compound  theory  remark  minimum activation energy for surface diffusion by hopping [eV]
N adatom on Fe(100)  r²SCAN+rVV10  this method missed its lab check on barriers  1.305